Calculations on C15 TiCo2 [Fd-3m] with HSE06 hybrid DFT yield a density of states within about 0.4 eV of the Fermi level of 0.891 states/eV per atom.
With r2SCAN meta-GGA, we obtain for PtCu2Al [C2/m] a density of states within about 0.4 eV of the Fermi level of 0.293 states/eV per atom.